Computed values

DFT-PBEsol gives ordered Ta0.5Nb0.5C(010) [C2/m] (4.7 Å slab) a γ_surf of 3.6 J/m2.
optB86b-vdW predicts that N3NbTi2(001) [I4/mmm] (19.4 Å slab) (remark: doubtful: it includes the strain energy of another functional's geometry) has a γ_surf of 1.7 J/m2.
In the lab, Pd (fcc, Fm-3m) shows a mean surface energy of 2.1 J/m². PET-MAD-S 1.6 (machine-learned potential) predicts that fcc Pd(001) (13.6 Å slab) has a γ_surf of 1.7 J/m2.
DFT-PBEsol predicts that O2Sn(0001) [P3221] (10.4 Å slab) has a γ_surf of 0.6 J/m2.
DFT-PBE gives the (001) surface of ZrS2 [P21/c] (12.4 Å film) (remark: doubtful: it includes the strain energy of another functional's geometry) a γ_surf of 0.8 J/m2.
Experiment gives Mg (P63/mmc) a mean surface energy of 0.79 J/m². DFT-PBEsol predicts that Mg(0001) [R-3m] (13.0 Å slab) has a γ_surf of 0.6 J/m2.
optB86b-vdW predicts that the (100) surface of Pd2Co3NiO6 [C2/m] (21.4 Å film) (remark: doubtful: it includes the strain energy of another functional's geometry) has a γ_surf of 1.4 J/m2.
DFT-PBE predicts that TaW2(10-10) [P-3m1] (15.8 Å slab) has a γ_surf of 3.4 J/m2.